K5H3F2 (C2/m, #12) by PET-MAD-S 1.6 (machine-learned potential) (remark: without LO-TO splitting) => highest-frequency Γ mode without LO–TO splitting 745 cm⁻¹
Mg3IrGa3Ge2 (P-62m, #189) by DFT (PBEsol) (remark: without LO-TO splitting) => highest-frequency Γ mode without LO–TO splitting 238 cm⁻¹
Ta2P3 (P-6m2) by MACE-MPA-0 (machine-learned potential) (remark: without LO-TO splitting) => highest-frequency Γ mode without LO–TO splitting 396 cm⁻¹
ZrGe (Cmcm, #63), with the lattice vectors of ZrSi by PET-OMAD-S (machine-learned potential) (remark: without LO-TO splitting) => highest-frequency Γ mode without LO–TO splitting 280 cm⁻¹
PdAl2 (I4/mmm) by PET-OMAD-S (machine-learned potential) (remark: without LO-TO splitting) => highest-frequency Γ mode without LO–TO splitting 400 cm⁻¹
TaNb2Ti2Mo (Cmmm) by MACE-MPA-0 (machine-learned potential) (remark: without LO-TO splitting) => highest-frequency Γ mode without LO–TO splitting 177 cm⁻¹
NBrCl (P-1, #2), (100) in-plane biaxial strain of +0.8% by r2SCAN+D3(BJ) (remark: without LO-TO splitting) => highest-frequency Γ mode without LO–TO splitting 2405 cm⁻¹
Sc2Se2Te (Immm, #71) by r2SCAN meta-GGA (remark: without LO-TO splitting) => highest-frequency Γ mode without LO–TO splitting 256 cm⁻¹